Simulation summary

formula & space group & system & functional & result \\
\hline
TiW3 (112) surface & #71 & - & r²SCAN & surface formation energy 3.08 J m-2 \\
MoHgB & #74 & - & PBE0 & calculated E_gap 0.00 eV \\
Mg3RhW4O16 & #2 & - & r2SCAN+U & maximum local magnetic moment 0.53 μB; net magnetization 0.00 T; E(lowest non-FM order) − E(FM) -9 meV per magnetic atom \\
Cu2ScO4 & #15 & - & r2SCAN+U & magnetic moment per atom 0.00 μB per atom \\
MgZn3As3 & Imm2 & (011) surface & r²SCAN & surface formation energy 0.48 J m-2 \\
Na2SeS & P-3m1 & - & r2SCAN+rVV10 & theoretical density 2.85 g/cm³; energy relative to competing phases 9 meV per atom; atomization energy per atom 3.01 eV atom⁻¹ \\
Cs5SbO5 & #33 & - & r²SCAN & cell volume per atom 27.2 Å³ per atom \\
CuSb2Te & #166 & - & r2SCAN+D4 & cell volume per atom 28.0 Å³ per atom \\